Computed values

PBEsol+D3(BJ) run on O6 Pb1 Sn2 Sr1 (R3, rhombohedral), uniaxially strained by +0.8% along [0001] finished: strain energy per atom = 0.177 meV atom⁻¹, uniaxial stress (tension positive) = 0.645 GPa
DFT-PBEsol run on Hf2 Sn1 (I4/mmm, tetragonal) finished: elastic constant C13 = 83.01 GPa, elastic constant C33 = 189.3 GPa, elastic constant C44 = 93.23 GPa, ħω_p (directional average) = 2.852 eV, ħω_p,ab = 2.425 eV, intraband plasma frequency ωp (E ∥ c) = 3.556 eV
PET-OMAD-S (machine-learned potential) run on B2 Ga1 Lu1 O6 (R-3, rhombohedral) finished: polycrystalline shear modulus in the Voigt-Reuss-Hill approximation = 68.76 GPa, Young's modulus (Voigt–Reuss–Hill average) = 178.6 GPa, elastic constant C11 = 291.6 GPa, elastic constant C12 = 111.2 GPa, elastic constant C13 = 96.16 GPa, elastic constant C33 = 181.4 GPa
DFT-PBEsol run on Ag2 Hf1 (P4/nmm, tetragonal) finished: enthalpy of formation = -0.06 eV atom⁻¹
DFT (LDA) run on Ru1 Ta2 V2 W1 (P4mm, tetragonal) (remark: doubtful: it includes the strain energy of another functional's geometry) finished: alloy formation enthalpy from the P4/mmm parent compounds Ta₄WRu and V₄WRu = 29.59 meV atom⁻¹
DFT-HSE06 run on SrAl2Y (Fm-3m) finished: lowest optical-branch frequency at the BZ center (negative for an imaginary mode) = 139.1 cm⁻¹
MACE-MPA-0 (machine-learned potential) run on VMnRu2 (P4/mmm) finished: enthalpy of formation = -0.16 eV atom⁻¹
DFT-r2SCAN run on Au1 V1 (P4/nmm, tetragonal) finished: mean density of states in a window of roughly ±0.2 eV centred on EF = 0.596 states/eV per atom, average electron speed at the Fermi level = 3.930 10⁵ m/s, spin polarisation of the electronic states near the Fermi level = 28.04 %, largest local spin magnetic moment μ_spin = 0.834 Bohr magnetons
DFT-PBEsol run on Cd3 S1 Se4 Zn2 (Imm2, orthorhombic) finished: me* = 0.08 m₀
DFT-r2SCAN run on antiperovskite Ca₃SnO, +1.5% biaxial strain parallel to (110) (remark: doubtful: the gap is so narrow that the bands may be crossed or inverted) finished: calculated energy gap = 0.12 eV
DFT-PBEsol run on Ag1 S4 Sc1 Zr1 (Imma, orthorhombic) (remark: without LO-TO splitting) finished: highest Γ-point phonon frequency = 367 cm⁻¹
optPBE-vdW run on Al1 Cu1 Ir1 Zn1 (I-4m2, tetragonal) finished: enthalpy of formation = -0.39 eV atom⁻¹
DFT-HSE06 run on Si3 Y2 (Imm2, orthorhombic) finished: lowest optical-branch frequency at the BZ center (negative for an imaginary mode) = 104.8 cm⁻¹
DFT-HSE06 run on Nb3 Ta1 Ti2 (Cmmm, orthorhombic), cell parameters taken from Ti₂TaMo₃ finished: lowest optical-branch frequency at the BZ center (negative for an imaginary mode) = 76.53 cm⁻¹
r2SCAN+rVV10 run on L12 CoPd₃ finished: average volume per atom = 14.1 Å^3/atom
r2SCAN0 run on wurtzite-derived Zn₃MoN₄ finished: calculated smallest direct gap = 4.531 eV
DFT-PBEsol run on Cd4 S5 Zn1 (R3m, rhombohedral) (remark: doubtful) finished: ⟨ε∞⟩ = 6.393, static refractive index n(0) averaged over directions = 2.528
DFT-r2SCAN run on Ra1 S2 (C2/c, monoclinic), -0.8% biaxial strain parallel to (001) (remark: without LO-TO splitting) finished: highest Γ-point phonon frequency = 474 cm⁻¹
PET-MAD-S 1.6+D3(BJ) (machine-learned potential) run on As2 O1 S1 Se1 (P1, triclinic) finished: average volume per atom = 21.7 Å^3/atom
TPSS run on Ag2 Ge1 La1 Si1 (I4mm, tetragonal), +2.4% (001) biaxial strain, out-of-plane dimension fixed finished: mean density of states in a window of roughly ±0.2 eV centred on EF = 0.281 states/eV per atom
DFT-PBEsol run on In1 N5 Sc4 (Immm, orthorhombic) finished: me* = 0.29 m₀
r2SCAN+D3(BJ)-ATM+SOC run on In3GaP3Sb (Cm) finished: average volume per atom = 26.1 Å^3/atom
DFT (LDA) run on Cd3 Nb1 (Pm-3m, cubic) finished: mean density of states in a window of roughly ±0.2 eV centred on EF = 0.403 states/eV per atom, average electron speed at the Fermi level = 4.934 10⁵ m/s
DFT-r2SCAN run on Pb5S2SeTe2 (C2/m) (remark: doubtful) finished: me* = 0.16 m₀